Q: What does PBEsol give for a neutral Bi_{Ga} center (next to 3 Bi and 1 P) in InGa₂P₂Bi [#156] (24-atom supercell)?
A: The density of states within about 0.4 eV of the Fermi level is 0.149 states/eV per atom.

Task: estimate the PBEsol result for WSnTe₄(110) [#74] (t_film = 11.1 Å) (remark: doubtful: the cells may differ in a second way, such as a distortion that only some of them made, so their differences needn't come from the stated change).
Answer: density of states within about 0.2 eV of the Fermi level 0.340 states/eV per atom

Q: What does HSE06@PBE give for a sheet of Ga2SeS [R3m] (4 layers)?
A: The theoretical smallest direct gap is 1.873 eV.

Q: What does r²SCAN give for Sb substituting for Ge (next to 1 Ge and 3 Sn) in SnSi2Ge3 [P3m1] (1 in 12) (remark: doubtful)?
A: The density of states within about 0.4 eV of the Fermi level is 0.165 states/eV per atom.

Task: estimate the PBEsol result for a neutral Ga_{In} center in InGa₂As₃ [#8] (24-atom supercell under +0.8% (101̄0) biaxial strain ({211} of the parent cubic lattice)).
Answer: mean outward shift of the defect site's first shell of neighbours -0.120 Å and largest shift of a host atom 0.143 Å

Task: estimate the r²SCAN result for a Zn-on-B substitution in cristobalite-like BPO4 (doped with 12.5% zinc).
Answer: lattice constant a 4.425 Å, lattice constant c 6.694 Å, mean distance from the doped site to its 4 nearest neighbours 1.865 Å and change in volume per atom 3.763 %

Q: What does PET-OMat-S (machine-learned potential) give for Fe₂Ni₃(001) [#71] (t_film = 12.7 Å)?
A: The surface energy is 2.5 J/m2.

Task: estimate the r²SCAN result for AlIn₂GaPAs₃ [#6] (remark: doubtful: it includes the strain energy of another functional's geometry).
Answer: energy of mixing from In3GaPAs3 and Al3GaPAs3 in the Pm structure 6.124 meV/atom